{"formula": "actinium rhenium oxide Ac3Re2O10", "sg": "C2/m, No. 12", "xc": "r²SCAN shifted to the HSE06 gap", "refractive index at long wavelengths": 2.51, "electronic permittivity": 6.30, "refractive index at 589 nm": 2.17, "birefringence at long wavelengths": 0.455, "birefringence at 589 nm": 0.256, "onset of direct absorption at 1 per μm [eV]": 1.40}
{"formula": "cesium lead uranium selenide Cs2Pb2USe6", "sg": "C2/m, No. 12", "xc": "r²SCAN+rVV10", "nearest neighbours (U–Se) [Å]": 2.69, "nearest neighbours (Pb–Se) [Å]": 3.03, "nearest neighbours (Cs–Se) [Å]": 3.57}
{"formula": "Fe2PdPt intermetallic", "sg": "Cmmm, No. 65", "xc": "r2SCAN", "absorption of a small sphere in water (400 to 700 nm) [μm²/μm³]": 14, "absorption of a small sphere in water (700 to 1350 nm) [μm²/μm³]": 5.4}
{"formula": "SrCu4Al8", "sg": "I4/mmm", "xc": "r2SCAN", "electrons per atom (filled shells, Cu 3d)": 9.7, "band centre from the Fermi level (filled shells, Cu 3d) [eV]": -4.14, "electrons per atom (filled shells, Al 3p)": 2.4, "band centre from the Fermi level (filled shells, Al 3p) [eV]": -4.06}
{"formula": "Sr2AlO3F", "sg": "P4/nmm, No. 129", "xc": "r2SCAN", "distance to the next valence band [eV]": 0.00}
{"formula": "MgNiRuGa intermetallic", "sg": "Pmmm, No. 47", "xc": "r2SCAN", "plasma frequency [eV]": 4.94, "rms Fermi velocity [×10⁵ m/s]": 6.00, "resistivity times mean free path [×10⁻¹⁶ Ω m²]": 12.5, "lowest plasma frequency [eV]": 3.91, "highest plasma frequency [eV]": 5.59, "resistivity times mean free path along best axis [×10⁻¹⁶ Ω m²]": 10.0}
{"formula": "Rb2LiPuBr6", "sg": "P21/c", "xc": "r²SCAN+U", "site moments (Pu) [μB]": 4.80}
{"formula": "SrGe2B2O8", "sg": "Pnma", "xc": "r2SCAN", "mean Bader charge (Sr) [e]": 1.70, "mean Bader charge (Ge) [e]": 2.52, "mean Bader charge (B) [e]": 2.45, "mean Bader charge (O) [e]": -1.45}
{"formula": "HgInIBr4", "sg": "C2/m, No. 12", "xc": "r²SCAN+rVV10", "band centre from the valence band top (filled shells, I 5p) [eV]": -1.03, "electrons per atom (filled shells, Br 4p)": 5.4, "band centre from the valence band top (filled shells, Br 4p) [eV]": -1.57}
{"formula": "CuAs2", "sg": "P21/c", "xc": "r2SCAN", "mean Bader charge (Cu) [e]": 0.23, "mean Bader charge (As) [e]": -0.12}
{"formula": "sodium thallium scandium chloride NaTl2ScCl6", "sg": "P2_1/c, No. 14", "xc": "r²SCAN+rVV10 shifted to the HSE06 gap", "onset of direct absorption at 1 per μm [eV]": 4.94, "theoretical onset above band gap [eV]": 0.21, "onset of direct absorption at 10 per μm [eV]": 5.08, "direct absorption at 589 nm [per μm]": 0.00, "efficiency of an ideal solar cell 0.5 μm thick by direct absorption [%]": 0.0}
{"formula": "barium scandium neptunium selenide Ba2ScNpSe6", "sg": "P2_1/c, No. 14", "xc": "r²SCAN+rVV10", "quadrupole coupling size (Sc) [MHz]": 3.07, "highest NQR line (Sc) [MHz]": 0.629}
{"formula": "Ni3Ir", "sg": "Cmmm", "xc": "r2SCAN", "formation energy [eV/atom]": 0.01}
{"formula": "(NH4)2HAsO4", "sg": "P21/c", "xc": "HSE06", "theoretical band gap [eV]": 6.10}
{"formula": "BaRh2Cu", "sg": "R-3m", "xc": "r2SCAN", "nearest neighbours (Rh–Cu) [Å]": 2.54, "nearest neighbours (Ba–Rh) [Å]": 2.94}
{"formula": "Ni2PaTeO8", "sg": "Cmmm", "xc": "r²SCAN+U", "states at the Fermi level [per eV per atom]": 0.24}